Simulation summary

formula & symmetry & system & functional & distance between the Cu-Cu neighbours that the load stretches most (at 8% biaxial strain) [Å] \\
\hline
cubic copper & #225 & in biaxial tension in (100), equal strains in the plane, free along its normal & r²SCAN & 2.729 \\